First-principles data

trigonal Hf$_{3}$Se$_{5}$Te in P31m
functional: r²SCAN+rVV10
volume per atom: 26.4 Å3/atom

trigonal CuInMg$_{30}$O$_{72}$V$_{16}$ in P3
functional: DFT-HSE06
calculated band gap with SOC: 1.24 eV

(11-1)-oriented monoclinic AlCu$_{4}$Ga$_{3}$Te$_{8}$ surface in C2
functional: r²SCAN+rVV10
surface energy σ: 0.56 J m⁻²

orthorhombic AlBeTe$_{2}$Zr$_{2}$ in Amm2
functional: r²SCAN+rVV10
E$_{form}$: -0.68 eV/atom

(100)-oriented cubic HfN$_{4}$Ti$_{3}$ surface in Pm-3m, slab: large
functional: DFT-r2SCAN
hydrogen adsorption energy calculated with the r²SCAN functional: -0.32 eV

(001)-oriented triclinic AlGeSi$_{8}$Ti$_{5}$ surface in P-1
functional: DFT-r2SCAN
N$_{2}$ adsorption energy ΔE$_{ads}$ in the molecular state from r2SCAN: -0.67 eV

orthorhombic FeNiSn in Cmcm
functional: DFT-r2SCAN
largest atom-resolved magnetic moment: 2.94 μ_B
saturation magnetization: 0.00 T
unsigned degree of spin polarisation at E$_{F}$: 0.00 %
energy advantage of parallel spin alignment over the best alternative arrangement: -77 meV per magnetic atom

rhombohedral Au$_{3}$Be$_{4}$Cu in R3
functional: DFT-r2SCAN
volume per atom: 12.2 Å3/atom

orthorhombic O$_{5}$SiW in Pna2$_{1}$
functional: DFT-HSE06
calculated energy gap: 3.34 eV

cubic CFeRu$_{2}$W$_{3}$ in Fd-3m
functional: DFT-r2SCAN
largest atom-resolved magnetic moment: 2.68 μ_B
saturation magnetization: 0.33 T
unsigned degree of spin polarisation at E$_{F}$: 5 %
energy advantage of parallel spin alignment over the best alternative arrangement: 26.6 meV per magnetic atom

In3Ga5O12 in Ia-3d
functional: DFT-r2SCAN
E$_{form}$: -1.96 eV/atom

triclinic IrLiO$_{6}$Sr$_{2}$ in P1
functional: DFT-r2SCAN
remark: the crystal is unstable
decomposition energy per O$_{2}$ released: -4.86 eV per molecule

cubic As$_{15}$BaLa$_{16}$ in Fm-3m, spin-restricted
functional: r²SCAN+rVV10
E$_{form}$: -1.42 eV/atom

pseudowollastonite-type strontium germanate
functional: r²SCAN+rVV10
E$_{form}$: -2.56 eV/atom

monoclinic gallium(II) sulfide (GaS) in C2/c
functional: r²SCAN+rVV10
total magnetic moment per atom: 0.00 μB per atom

monoclinic Ca$_{5}$O$_{24}$Tc$_{6}$ in C2
functional: DFT-r2SCAN
bulk modulus K: 65 GPa

GdMg11Si12O36 in Pmm2
functional: DFT-r2SCAN
crystallographic density D$_{x}$: 4.42 g/cm³
energy relative to competing phases: 310 meV atom⁻¹
atomization energy per atom: 5.80 eV/atom

orthorhombic Dy$_{3}$GaO$_{6}$ in Cmc2$_{1}$
functional: DFT-r2SCAN
bulk modulus K: 157 GPa

YIn2Te4 in R-3m
functional: r²SCAN+rVV10
total magnetic moment per atom: 0.00 μB per atom

LiCd2InS4 in P2/m
functional: G₀W₀@r²SCAN
calculated G₀W₀ gap: 2.48 eV

Nb3Au in P4/mmm, (001) surface
functional: DFT-r2SCAN
remark: on the Nb side of (001), nearest to Nb
kinetic barrier to dissociation of surface-bound H$_{2}$O with the r2SCAN meta-GGA: 0.25 eV
r2SCAN transition-state energy for H$_{2}$O dissociation: -0.46 eV

monoclinic N$_{21}$Na$_{2}$Sb$_{6}$Sc$_{24}$ in C2/m
functional: DFT-r2SCAN
crystallographic density D$_{x}$: 4.51 g/cm³
energy relative to competing phases: 96 meV atom⁻¹
atomization energy per atom: 5.84 eV/atom
density of states at the Fermi level: 0.23 per eV per atom

(100)-oriented B1 niobium carbide surface
functional: RPBE
remark: on (100), O next to Nb, H to C and Nb
dissociative adsorption barrier of gas-phase H$_{2}$O (RPBE): 0.47 eV
activation barrier E$_{a}$ for H$_{2}$O(ads) dissociation calculated with the RPBE functional: 0.71 eV
H$_{2}$O dissociation TS energy (RPBE): 0.47 eV

monoclinic HfMgN$_{6}$Zr$_{4}$ in C2/m
functional: RPBE
hydrogen adsorption energy calculated with the RPBE functional: -0.23 eV